Calculated properties

According to r²SCAN, the titanium aluminum boride Ti₃AlB₄ (Pmmm, orthorhombic) has a net moment of 0.0 μB/atom.